First-principles data

According to GW (G₀W₀@PBEsol), ordered TlBr0.8I0.2 (No. 12) (+3% biaxial strain in the (001) plane) has a calculated energy band gap of 2.90 eV.

At the r2SCAN+rVV10 level, R-phase NiTi (No. 147) (+1.12% shear strain between [0001] and [1-100]) shows a calculated energy band gap of 0.00 eV. Experimentally, unstrained NiTi (austenite, Pm-3m) has a band gap of 0 eV (metallic, no gap).

At the DFT-HSE06 level, SiC (No. 156) (+0.75% shear strain between [11-20] and [0001]) shows a calculated energy band gap of 2.62 eV. In the lab, unstrained SiC (6H, P63mc) shows a band gap of 3.0 eV (300 K).

According to DFT-HSE06, Mg3Hg3Se4Te2 (No. 156) (at 2 GPa) has a calculated energy band gap of 0.43 eV.

At the DFT-HSE06 level, Fe2OTeCl2 (No. 59) (at 1 GPa) shows a calculated energy band gap of 0.00 eV.

According to rMGGAC, NbO (Pm-3m) (+1.5% uniaxial strain along [111]) has a calculated energy band gap of 0.00 eV. In the lab, unstrained NbO (NaCl type, Pm-3m) shows a band gap of 0 eV (a metal, no gap).

According to WC, NpI3 (No. 176) (remark: not the ground state; doubtful) has a calculated energy band gap of 0.00 eV.

According to DFT-r2SCAN, TaRu2P2 (No. 164) (on the lattice of TaNi2P2) has a calculated energy band gap of 0.00 eV.

At the DFT-HSE06 level, Sr2HfH8 (No. 12) shows a calculated energy band gap of 0.00 eV.

At the DFT-HSE06 level, Hg3Be5S7Se (P3m1) (+0.8% biaxial strain in the (10-10) plane) shows a calculated energy band gap of 1.23 eV.

According to DFT-HSE06, Hf6ZrTiAs2 (No. 123) has a calculated energy band gap of 0.00 eV.

According to HSE06+D3(BJ), HfSnS4 (No. 12) has a calculated energy band gap of 1.04 eV.

According to DFT-HSE06, Al8C2S7O (No. 8) (-0.75% biaxial strain in the (010) plane) has a calculated energy band gap of 3.13 eV.

At the ωB97X level, Cs2MoOBr5 (No. 107) shows a calculated energy band gap of 7.18 eV.

At the DFT-HSE06 level, NbAu2 (No. 191) (-1.5% biaxial strain in the (11-20) plane) shows a calculated energy band gap of 0.00 eV.

At the sX-LDA level, PtS (No. 84) (+1.5% shear strain between [100] and [001]) shows a calculated energy band gap of 1.11 eV. Experiment gives PtS (tetragonal, B17, P42/mmc) a band gap of 0.64 eV (polycrystal, thermal gap, p-type).

According to DFT-HSE06, Cd2Pb3Sn3S8 (No. 25) (+1.5% uniaxial strain along [100], other dimensions held) has a calculated energy band gap of 0.26 eV.

At the DFT-HSE06 level, L12 TiPd3 (+2.4% biaxial strain in the (111) plane) shows a calculated energy band gap of 0.00 eV.

At the DFT-PBEsol level, Pd2Au3AgIn3 (No. 189) (at 5 GPa) shows a calculated energy band gap of 0.00 eV.

At the DFT-r2SCAN level, PbTa7O9 (P4/mmm) shows a calculated energy band gap of 0.00 eV.

According to DD-r2SCANH, Mg4SSe2Te (No. 21) (C222 order) has a calculated energy band gap of 3.96 eV.

At the HSE12 level, C4N5S3 (No. 2) (+1% uniaxial strain along [010]) shows a calculated energy band gap of 0.00 eV.

At the HSEsol+SOC level, Ti3C2 (No. 164) shows a calculated energy band gap of 0.00 eV.

At the DFT-r2SCAN level, Hf3Mo2C2N3 (No. 160) (at 5 GPa) shows a calculated energy band gap of 0.00 eV.

According to HSEsol, Al9Tl3N2 (P-3m1) has a calculated energy band gap of 0.00 eV.

According to DFT-HSE06, MgCd3Po4 (P-43m) has a calculated energy band gap of 0.56 eV.

According to PBEsol0, MgZn3Hg2S6 (No. 1) has a calculated energy band gap of 3.01 eV.

According to GW (G₀W₀@HSE06), RbLiWO4 (No. 173) has a calculated energy band gap of 7.28 eV.

At the GW (G₀W₀@r2SCAN) level, SrLaAgS2Se (No. 63) shows a calculated energy band gap of 2.86 eV.

At the DFT-PBEsol level, Mn2Mg5Ga (No. 55) shows a calculated energy band gap of 0.00 eV.

At the PBE0 level, KIn3As2Se2 (No. 115) shows a calculated energy band gap of 1.74 eV.

At the DFT (LDA) level, Ta2Se5 (No. 15) shows a calculated energy band gap of 0.00 eV.